Q: What does r²SCAN-D4//ωB97X-D3(BJ) give for the gas-phase dissociation Hf(OEt)4 → Hf(OEt)3 + OEt (remark: not checked against measurements; a structure keeps a stray imaginary mode)?
A: The bond dissociation energy at 0 K is 4.82 eV.

Task: estimate the HSE06 ΔSCF on r²SCAN geometries result for a Zn atom (neighbours O at 2.00, 2.05, 2.06, 2.10 and 2.12 Å; nearest metal Ga at 2.96 Å) in amorphous mixed oxide of indium, gallium and zinc in the atomic proportions 1:3:2 (defect-free, melt-quenched sample 4) (remark: not checked against measurements; a learned potential made the glass).
Answer: core-level Zn 2p binding-energy shift (relative to its element's mean in the defect-free film) -0.21 eV

Task: estimate the r²SCAN+rVV10 + spin-orbit coupling result for Mo-substitutional Cu in freestanding ML 2H-MoTe2 (remark: such values missed their lab check).
Answer: transition level above valence band (+2/+1) -0.58 eV, transition level below conduction band (+2/+1) 1.62 eV, transition level relative to the vacuum level (+2/+1) -5.53 eV, transition level above valence band (+1/0) 0.03 eV, transition level below conduction band (+1/0) 1.01 eV and transition level relative to the vacuum level (+1/0) -4.91 eV

Q: What does HSE06 give for a Si vacancy near the SiO2/4H-SiC interface, with SiO2 on both polar faces (SiO2 on carbon-face (000-1) 4H-SiC, site in the SiC 3.8 Å away from interface 2, with 4 nearest-neighbour C) (remark: one site in one model; this method missed its lab check)?
A: The transition level above valence band of 4H-SiC (-1/-2) is 2.44 eV, the transition level below conduction band of 4H-SiC (-1/-2) is 0.69 eV, the transition level above valence band of amorphous SiO2 (-1/-2) is 4.85 eV, the transition level below conduction band of amorphous SiO2 (-1/-2) is 2.62 eV, the transition level above valence band of 4H-SiC (-2/-3) is 2.93 eV and the transition level below conduction band of 4H-SiC (-2/-3) is 0.20 eV.

Q: What does RPBE give for Zn on Ta's site in theta-TaN (P-6m2) (remark: not checked against measurements)?
A: The lowest principal value of the elastic dipole (positive if it expands the crystal) is -4.1 eV, the middle principal value of the elastic dipole (positive if it expands the crystal) is 2.1 eV and the highest principal value of the elastic dipole (positive if it expands the crystal) is 2.1 eV.

Q: What does transition-state theory on r²SCAN+rVV10 give for the reaction HfCp(OMe)3 → Hf(C5H5)(OMe)2* + OMe* (HfCp(OMe)3 = (cyclopentadienyl)trimethoxohafnium) at a full inhibitor layer of bis(dimethylamino)dimethylsilane (bound by SiMe2(NMe2)2 → SiC6H17N2* + ½ H2; 1.9 per nm²) on bare Ru(0001) surface (1.57 nm² supercell, gas pressure 10 Pa) (remark: not checked against measurements; the inhibitors move aside, over an unknown barrier; the product can fall back, so it assumes a further step that takes 1 s; with estimated vibrations)?
A: The log10 of the net rate per site in s⁻¹, ignoring competing reactions (150 °C) is -30.4, the log10 of the net rate per site in s⁻¹, ignoring competing reactions (250 °C) is -28.3 and the log10 of the net rate per site in s⁻¹, ignoring competing reactions (350 °C) is -26.9.

Q: What does DD-PBE0 on HSE06 geometries give for a vacancy of O next to a vacancy of Zr in monoclinic ZrO2 (P21/c) (charge -1, spin 1/2, on the O site with 3 Zr at a mean 2.09 Å, about C1 symmetry, nucleus: Zr with 7 O at 2.06 to 2.26 Å, 2.22 Å from the atom with the most spin) (remark: this charge is never the stable one)?
A: The quadrupole coupling eQVzz/h of ⁹¹Zr is -27.0 MHz and the net spin on the atom (in its Voronoi cell) is -0.013 electrons.

Task: estimate the PBEsol + Boltzmann transport with a constant relaxation time result for NbSe3 (#11) (r2SCAN-optimized geometry with lattice parameters b < a < c) (remark: the same calculation in r2SCAN missed its lab check on Hall coefficients for a constant mean free path; without dispersion, so weakly bound layers or chains may lie too far apart; so anisotropic that a polycrystal's value can lie far from the mean; numerically unsure, as it hardly conducts in one direction).
Answer: ordinary weak-field Hall coefficient at 295 K (negative if electron-like) (averaged over directions) -23.7 ×10⁻¹⁰ m³/C

Task: estimate the HSE06 result for an Al–H defect pair (Al_{Si}–H_{i}) in alpha-quartz SiO2 (charge +1, spin 1/2, about C1 symmetry, nucleus: O with 2 Si at 1.59 to 1.63 Å, 2.62 Å from the atom with the most spin) (remark: HSE06, which gave the structure, may spread the hole too far).
Answer: principal ¹⁷O hyperfine value (smallest in size) 3.74 MHz, principal ¹⁷O hyperfine value (middle in size) 4.04 MHz, principal ¹⁷O hyperfine value (largest in size) -10.5 MHz and core-polarization part of the isotropic ¹⁷O hyperfine coupling 3.81 MHz

Task: estimate the ωB97M-V//ωB97X-D3(BJ) result for the gas-phase dissociation InH3(NH3)⁺ (in loosely held pieces) → InH2(NH3)⁺ + H (remark: not checked against measurements).
Answer: dissociation energy at 0 K 0.79 eV

Q: What does PBE0-D3(BJ)/SMD//B3LYP-D4 give for water-induced Si–Sn bond scission in aqueous SiF3-SnH3 (a molecular model of SiGeSn) (3 additional explicit water molecules, pure water, associative mechanism) (remark: this method missed its lab check; the change with temperature is unreliable)?
A: The log10 of the Eyring rate per bond in s⁻¹ (80 °C, in pure water) is 3.9 and the log10 of the Eyring rate per bond in s⁻¹ (160 °C, in pure water) is 3.9.

Q: What does r²SCAN+rVV10 give for SiMe4 adsorbed on bare CoSi2(111), ending in a Si-Co-Si trilayer (0.91 intact molecules per nm²)?
A: The net Bader charge on the adsorbate is -0.04 e and the work function change on adsorption is -0.10 eV.

Task: estimate the r²SCAN with HSE06 band edges result for Ir on the Al site (IrAl) in wurtzite AlN (#186) (chemical potentials referenced to the elemental phases) (remark: not checked against measurements).
Answer: formation energy with Fermi level in mid gap 7.80 eV and most stable charge with Fermi level in mid gap 0.00 e

Q: What does HSE06 on r²SCAN geometries give for an O atom (bonded to 2 In and 1 Ga at 1.78 to 2.11 Å) in amorphous InGaZnO4 (cooled at 270 K/ps) (defect-free, quenched sample 7) (remark: such values missed their lab check; a learned potential made the glass)?
A: The quadrupole coupling C_Q of ¹⁷O is 5.29 MHz.

Task: estimate the r²SCAN+rVV10 result for NH3 adsorbed on chlorinated α-Al2O3(0001), with 5.1 terminal Cl and 5.1 bridging OH per nm² (coverage 0.73 per nm², intact) (remark: at best metastable, as a reacted form is lower in r2SCAN+rVV10).
Answer: shortest bond from adsorbate N to surface Al 2.05 Å, shortest hydrogen bond (N-H···Cl, from the adsorbate's H to the acceptor) 2.59 Å and largest change in N-H bond length on adsorption 0.007 Å

Q: What does scalar-relativistic r²SCAN give for a neutral Si atom interacting with a neutral S atom in vacuum (zero of energy at infinitely separated atoms, lowest electronic state obtained) (remark: not checked against measurements)?
A: The interaction energy (0.125 Å apart) is 11284.2 eV, the interaction energy (0.15 Å apart) is 8263.9 eV, the interaction energy (0.2 Å apart) is 4797.7 eV, the interaction energy (0.25 Å apart) is 3015.4 eV, the interaction energy (0.3 Å apart) is 2031.6 eV and the interaction energy (0.35 Å apart) is 1457.2 eV.